DFT results

## ZrPtS₄ (space group P2/m, monoclinic)
PET-MAD-S 1.6+D3(BJ) (machine-learned potential) results
bulk modulus B: 38 GPa